DFT results

Crystal	Space group	Theory	Remark	Result	experiment
Ac2 Fe1 Ni1 O6	R-3	r2SCAN+U	-	site magnetic moment (max.) 3.73 Bohr magnetons; μ_0M_s 0.57 T; abs(P(EF)) 100 %; E(lowest non-FM order) − E(FM) 33 meV per magnetic atom	-
Al4 Ce1 Ni1	Cmcm	r2SCAN	-	site magnetic moment (max.) 0.79 Bohr magnetons; μ_0M_s 0.00 T; abs(P(EF)) 0.0 %; E(lowest non-FM order) − E(FM) -12 meV per magnetic atom	-
Rb7La2Co3	R-3m	r2SCAN	-	site magnetic moment (max.) 1.53 Bohr magnetons; μ_0M_s 0.05 T; abs(P(EF)) 4 %; E(lowest non-FM order) − E(FM) 2 meV per magnetic atom	-
nickel ditelluride (NiTe₂)	Pa-3	r2SCAN	-	site magnetic moment (max.) 0.84 Bohr magnetons; μ_0M_s 0.00 T; abs(P(EF)) 0.0 %; E(lowest non-FM order) − E(FM) -31 meV per magnetic atom	-
Cl2 Gd2 H1 N1	Pccm	PBE	-	site magnetic moment (max.) 6.74 Bohr magnetons; μ_0M_s 0.00 T; E(lowest non-FM order) − E(FM) -8 meV per magnetic atom	-
K1 O6 U2	P4bm	r2SCAN+U	-	site magnetic moment (max.) 0.91 Bohr magnetons; μ_0M_s 0.00 T; E(lowest non-FM order) − E(FM) -12 meV per magnetic atom	-
Cu1 Fe1 Se2 Tl1	I-4m2	r2SCAN	-	site magnetic moment (max.) 3.16 Bohr magnetons; μ_0M_s 0.00 T	-
B4 Cr1 Lu1	Cmmm	PBEsol	-	site magnetic moment (max.) 0.69 Bohr magnetons; μ_0M_s 0.00 T; abs(P(EF)) 0.0 %; E(lowest non-FM order) − E(FM) -20 meV per magnetic atom	-
Mn3AlC	Pm-3m	r2SCAN	-	site magnetic moment (max.) 2.96 Bohr magnetons; μ_0M_s 0.00 T; abs(P(EF)) 0.0 %; E(lowest non-FM order) − E(FM) -16 meV per magnetic atom	ordered moment = 1.25 μB (perovskite type, for Mn), saturation moment per atom = 0.75 μB (cubic perovskite)
Cr1 F5 Lu1	P4/mmm	r2SCAN+U	-	site magnetic moment (max.) 2.98 Bohr magnetons; μ_0M_s 0.00 T; E(lowest non-FM order) − E(FM) -10 meV per magnetic atom	-
Co3 Fe1	P4/mmm	r2SCAN	-	site magnetic moment (max.) 3.01 Bohr magnetons; μ_0M_s 2.25 T; abs(P(EF)) 64 %; E(lowest non-FM order) − E(FM) 196 meV per magnetic atom	-
GdRu4Si4	P4/nmm	PBE	-	site magnetic moment (max.) 6.95 Bohr magnetons; μ_0M_s 0.00 T; abs(P(EF)) 0.0 %; E(lowest non-FM order) − E(FM) -1 meV per magnetic atom	-
Co2 O10 Sr7	Imm2	r2SCAN+U	-	site magnetic moment (max.) 2.75 Bohr magnetons; μ_0M_s 0.00 T; E(lowest non-FM order) − E(FM) -158 meV per magnetic atom	-
LiTiSi₂O₆ clinopyroxene	C2/c	r2SCAN+U	the magnetic order is undecided	site magnetic moment (max.) 0.71 Bohr magnetons; μ_0M_s 0.11 T; E(lowest non-FM order) − E(FM) 0.0 meV per magnetic atom	-
rubidium tetrachloromanganate(II) (Rb₂MnCl₄)	I4/mmm	r2SCAN+U+rVV10	-	site magnetic moment (max.) 4.45 Bohr magnetons; μ_0M_s 0.00 T; E(lowest non-FM order) − E(FM) -33 meV per magnetic atom	ordered moment = 4.4 μB (tetragonal, for Mn, 4.2 K)
Fe1 Li1 Mo1 O4	Imma	r2SCAN+U	-	site magnetic moment (max.) 3.72 Bohr magnetons; μ_0M_s 0.46 T; E(lowest non-FM order) − E(FM) -202 meV per magnetic atom	-
MgFe3O2(PO4)2	P21/m	r2SCAN+U	-	site magnetic moment (max.) 3.91 Bohr magnetons; μ_0M_s 0.00 T; E(lowest non-FM order) − E(FM) -80 meV per magnetic atom	-
Co2 Fe2 La1 O12 Sr3	R3	r2SCAN+U	-	site magnetic moment (max.) 3.49 Bohr magnetons; μ_0M_s 0.57 T; abs(P(EF)) 99 %; E(lowest non-FM order) − E(FM) 105 meV per magnetic atom	-
Cr2 F6 Rb1	C2/m	r2SCAN+U	the magnetic order is undecided	site magnetic moment (max.) 3.11 Bohr magnetons; μ_0M_s 0.33 T; E(lowest non-FM order) − E(FM) -5 meV per magnetic atom	-
Ca4 Mn1 O5	C2/m	r2SCAN+U	-	site magnetic moment (max.) 4.31 Bohr magnetons; μ_0M_s 0.00 T; E(lowest non-FM order) − E(FM) -5 meV per magnetic atom	-
Lu5MoBi3	P63/mcm	r2SCAN	-	site magnetic moment (max.) 0.17 Bohr magnetons; μ_0M_s 0.04 T; abs(P(EF)) 0.0 %; E(lowest non-FM order) − E(FM) 1 meV per magnetic atom	-
F4 Fe1 Li1	I-4	r2SCAN+U	-	site magnetic moment (max.) 3.88 Bohr magnetons; μ_0M_s 0.00 T; E(lowest non-FM order) − E(FM) 0.0 meV per magnetic atom	-
La1 Nb3 O6	Immm	r2SCAN	-	site magnetic moment (max.) 0.27 Bohr magnetons; μ_0M_s 0.09 T; abs(P(EF)) 86 %; E(lowest non-FM order) − E(FM) 4 meV per magnetic atom	-
Cr1 F6 K1 Pd1	F-43m	HSE06	-	site magnetic moment (max.) 2.47 Bohr magnetons; μ_0M_s 0.43 T; E(lowest non-FM order) − E(FM) 19 meV per magnetic atom	-
Rb2O3(ClO4)	Imm2	r2SCAN	the magnetic order is undecided	site magnetic moment (max.) 0.31 Bohr magnetons; μ_0M_s 0.07 T; E(lowest non-FM order) − E(FM) 0.0 meV per magnetic atom	-
Mn1 P1 Se4	I-4	r2SCAN	-	site magnetic moment (max.) 3.85 Bohr magnetons; μ_0M_s 0.29 T; abs(P(EF)) 100 %; E(lowest non-FM order) − E(FM) 10.8 meV per magnetic atom	-
Rb2CoPdCl6	Fm-3m	r2SCAN+U+rVV10	-	site magnetic moment (max.) 2.52 Bohr magnetons; μ_0M_s 0.05 T	-
Ba2 Br2 Cu1 O2	P2₁/m	r2SCAN+rVV10	-	site magnetic moment (max.) 0.49 Bohr magnetons; μ_0M_s 0.00 T; E(lowest non-FM order) − E(FM) -168 meV per magnetic atom	-
Ca2 Fe5 O10	C2/m	r2SCAN+U+rVV10	the magnetic order is undecided	site magnetic moment (max.) 3.97 Bohr magnetons; μ_0M_s 0.00 T; E(lowest non-FM order) − E(FM) -17 meV per magnetic atom	-
2H-tantalum disulfide	-	r2SCAN+rVV10	the magnetic order is undecided	site magnetic moment (max.) 0.30 Bohr magnetons; μ_0M_s 0.14 T; abs(P(EF)) 52 %; E(lowest non-FM order) − E(FM) 1.1 meV per magnetic atom	-
Na5Fe3O8	P2/m	r2SCAN+U	the magnetic order is undecided	site magnetic moment (max.) 4.02 Bohr magnetons; μ_0M_s 0.00 T; abs(P(EF)) 0.0 %; E(lowest non-FM order) − E(FM) -1 meV per magnetic atom	-
beta-iron(II) molybdate	C2/m	r2SCAN+U	-	site magnetic moment (max.) 3.46 Bohr magnetons; μ_0M_s 0.00 T; E(lowest non-FM order) − E(FM) -1 meV per magnetic atom	-